Computed values

Within r2SCAN meta-GGA, Ti2RuGa2 in P4/mbm, #127 is found to have a mean Bader basin volume (Ti) of 10.4 Å³, a mean Bader basin volume (Ru) of 21.2 Å³ and a mean Bader basin volume (Ga) of 16.6 Å³. Within r2SCAN+rVV10, Cs2NaSbBr6 in Fm-3m, #225 is found to have a mean Bader charge (Cs) of 0.87 e, a mean Bader charge (Na) of 0.86 e, a mean Bader charge (Sb) of 1.47 e and a mean Bader charge (Br) of -0.68 e. Within r2SCAN+rVV10, CuInCl4 in I-4, #82 is found to have a mean Bader charge (Cu) of 0.66 e, a mean Bader charge (In) of 1.66 e and a mean Bader charge (Cl) of -0.58 e. Mn2Pd3Pt2 in C2/m, #12 was studied in r2SCAN meta-GGA, where its mean Bader charge (Mn) equals 1.00 e, its mean Bader charge (Pd) equals -0.25 e and its mean Bader charge (Pt) equals -0.63 e. Within r2SCAN+rVV10, Ti3IrS8 in R-3m, #166 is found to have a states at the Fermi level of 0.47 per eV per atom. C12H15NO6 in P2_1, #4 was studied in r2SCAN+rVV10, where its mean Bader basin volume (C) equals 8.4 Å³, its mean Bader basin volume (H) equals 5.9 Å³, its mean Bader basin volume (O) equals 16.1 Å³ and its mean Bader basin volume (N) equals 13.6 Å³. La3FeAlS7 in P6_3, #173 was studied in r2SCAN meta-GGA, where its electrons per atom (filled shells, S 3p) equals 4.7 and its band centre from the valence band top (filled shells, S 3p) equals -3.05 eV. Within r2SCAN meta-GGA, TlAg2ScF6 in R-3 is found to have an electron effective mass of 0.92 m_e. Within r2SCAN+rVV10, Ba2Eu2Sb2O in I4/mmm, #139 is found to have a site moments (Eu) of 6.67 μB, a site moments (Sb) of -0.06 μB and a site moments (O) of -0.08 μB. Ba5In4Te4Se7 in Imm2, #44 was studied in r2SCAN+rVV10, where its elastic constant (C44) equals 6.0 GPa, its elastic constant (C55) equals 17.4 GPa and its elastic constant (C66) equals 24.1 GPa. K2NaScF6 in I4/m, #87 was studied in r2SCAN meta-GGA, where its electron mass (in the ab plane) equals 34 m_e and its electron mass (along c) equals 23 m_e. Within r2SCAN meta-GGA, Mg4NiAu3 in P4/mmm is found to have a field gradient Vzz (Ni) of 0.30 ×10²¹ V/m², a field gradient's asymmetry (Ni) of 0.00, a quadrupole coupling size (Ni) of 1.16 MHz and a highest NQR line (Ni) of 0.580 MHz. SrTiGeO5 in P2_1/c, #14 was studied in r2SCAN shifted to the HSE06 gap, where its refractive index at 589 nm (perpendicular to the bc plane) equals 1.95, its refractive index at 589 nm (along b) equals 1.97 and its refractive index at 589 nm (along c) equals 2.12. Within r2SCAN shifted to the HSE06 gap+SOC, Tl2CaP2O6 in R-3m, #166 is found to have a refractive index at long wavelengths of 1.95, an electronic permittivity of 3.79, a refractive index at 589 nm of 2.00, a birefringence at long wavelengths of 0.028, a birefringence at 589 nm of 0.025 and a Abbe number of 28. La5PSe4 in I4/mmm, #139 was studied in r2SCAN+rVV10, where its reflectance (450 nm) equals 19 %, its reflectance (550 nm) equals 17 %, its reflectance (633 nm) equals 16 % and its reflectance (650 nm) equals 17 %. Within r2SCAN+U, TlPuTeO6 in Ima2, #46 is found to have a theoretical least direct gap of 1.55 eV and a theoretical band gap with spin-orbit coupling of 1.35 eV. IrZn7 in Fm-3m was studied in r2SCAN meta-GGA, where its reflectance (450 nm) equals 56 %, its reflectance (550 nm) equals 53 %, its reflectance (633 nm) equals 62 % and its reflectance (650 nm) equals 62 %. Within r2SCAN meta-GGA, Nb6C3N in R3 is found to have a nearest neighbours (Nb–N) of 2.15 Å and a nearest neighbours (Nb–C) of 2.16 Å. ZrNiRhCu in Pmmm, #47 was studied in r2SCAN meta-GGA, where its mean Bader charge (Zr) equals 1.64 e, its mean Bader charge (Ni) equals -0.46 e, its mean Bader charge (Rh) equals -0.93 e and its mean Bader charge (Cu) equals -0.25 e. Within r2SCAN+rVV10, Rb3Sr2US6 in C2/m is found to have an electron density of states mass of 5.6 m_e, an effective density of conduction states at 300 K of 3.3e+20 per cm³, a distance to the next conduction band of its spin of 0.01 eV, a distance to the conduction bottom of the other spin of 0.44 eV, a hole density of states mass of 21 m_e and an effective density of valence states at 300 K of 2.4e+21 per cm³. Within r2SCAN meta-GGA, Sc8CoGa2 in C2/m, #12 is found to have a log moment slope with log volume of 1.62 and a hydrostatic bulk modulus of 68.1 GPa. Within r2SCAN meta-GGA, Pd3Pt2Sn2 in C2/m, #12 is found to have a resistivity times mean free path along worst axis of 15.2 ×10⁻¹⁶ Ω m². Within r2SCAN+U, Li4CoCl6 in Cc, #9 is found to have a nearest neighbours (Co–Cl) of 2.26 Å and a nearest neighbours (Li–Cl) of 2.39 Å. Within r2SCAN+rVV10, Ag3PbCl8 in Cm is found to have a states at the Fermi level of 0.37 per eV per atom.